Calculated properties

RhPtGe (space group #62) / r²SCAN / bulk modulus 205 GPa
BeAlPTe (space group #31) / HSE06 / calculated least direct gap 2.40 eV
CaAgPb (space group #62) / r²SCAN / shear modulus 24 GPa / Young's modulus 62 GPa
Na$_5$Co$_2$F$_{12}$ (space group #1) / r2SCAN+U / volume 13 Å³ per atom
CoTiCl$_5$ (space group #12) / r2SCAN+U+rVV10 / density 2.97 g/cm³ / energy above competing phases 9 meV/atom
V$_5$Co$_4$Ge$_4$ (space group #121) / r²SCAN / formation energy -0.3 eV per atom
AuTaCl$_7$ (space group #1) / r2SCAN+D4 / calculated band gap 1.5 eV
(NH$_4$)$_2$(Br$_3$)Br (space group #17) / G0W0 with the Bethe-Salpeter equation (from r2SCAN) / calculated optical gap by G0W0 and the Bethe-Salpeter equation 2.61 eV / energy of the lowest direct exciton by G0W0 and the Bethe-Salpeter equation 2.61 eV / calculated binding energy of the exciton that the optical gap counts 1.80 eV
CsAuCl2 (space group I4/mcm) / r2SCAN+rVV10 / density 5.13 g/cm³ / energy above competing phases 53 meV/atom / cohesive energy 3.16 eV/atom
Al$_2$CO (space group #187) / r²SCAN / calculated least direct gap 2.46 eV
Rb2MnCl5 (space group Cmcm) / r2SCAN+U+rVV10 / formation energy -1.8 eV per atom
Li$_4$TlY$_3$O$_8$ (space group #115) / r²SCAN / volume 12 Å³ per atom
MnPdF$_4$ (space group #31), element: Pd / r2SCAN+U+V / mean U by linear response in r2SCAN 4.57 eV / mean V to the ligands by linear response in r2SCAN 1.09 eV
Li$_2$BaGe (space group #59) / r²SCAN / net magnetic moment 0.0 μB per atom
CsBeAuS$_2$ (space group #67) / HSEsol / net magnetic moment 0.0 μB per atom
LiLaMn5Ge4 (space group Cmmm) / r²SCAN (remark: the magnetic order is undecided) / net magnetic moment 0.0 μB per atom